Computed values

harmonic transition-state theory on optB88-vdW//rev-vdW-DF2 gives the carbon-depositing step CH2C* → CH2* + C* on the (10-11) face of ruthenium (remark: the same calculation in rev-vdW-DF2 missed its lab check on barriers) a decadic logarithm of the forward rate coefficient in s⁻¹ at 200 °C of 1.5, a decadic logarithm of the forward rate coefficient in s⁻¹ at 300 °C of 3.6, a decadic logarithm of the forward rate coefficient in s⁻¹ at 400 °C of 5.1 and a log10 of the reverse rate constant in s⁻¹ at 300 °C, per site at unit coverages of 0.2.